Calculated properties

Formula  Symmetry  Theory  Result
SrRh2Sb2  I4/mmm  r²SCAN  absolute value of the spin moment μ_S at the Rh site (SOC included) 0.34 μB; net μ_spin (SOC) 0.81 μB per formula unit
C14H12N4O4  P-1  r2SCAN+rVV10 shifted to the HSE06 gap  calculated onset–gap separation (E_onset − E_gap) 0.07 eV; direct absorption onset at α = 10 μm⁻¹ 2.58 eV; linear absorption coefficient (direct transitions, 589 nm) 0.00 per μm; limiting efficiency of a 0.5-micrometre-thick solar cell based on the direct absorption spectrum 10.6 %